- iridium grain-boundary diffusion along the CSL Σ5 (310)[001] symmetric tilt boundary in face-centred cubic rhodium: RPBE (remark: the same calculation in r2SCAN missed its lab check; may depend on the cell's width) migration energy of the Ir interstitial or interstitialcy along [1-30] 0.49 eV